Calculated properties

HSE06 hybrid DFT predicts that Rb₆BrCl₂F₃ (C2/m, #12) has a computed minimum direct band gap of 5.69 eV and a computed electronic band gap E_g with SOC included of 5.62 eV.

HSE06 hybrid DFT predicts that CsRb₂FeCl₅ (I4/mcm, #140) has a computed minimum direct band gap of 3.69 eV.

HSE06 hybrid DFT predicts that Sm₃AuO₆ (P1̄, #2) (remark: 4f levels left out) has a computed minimum direct band gap of 3.49 eV, a computed electronic band gap E_g with SOC included of 3.45 eV and a computed smallest direct gap including spin–orbit coupling (SOC) of 3.49 eV.

HSE06 hybrid DFT predicts that Er₂CuGe₄O₁₂ (P1̄, #2) (remark: 4f levels left out) has a computed minimum direct band gap of 4.60 eV.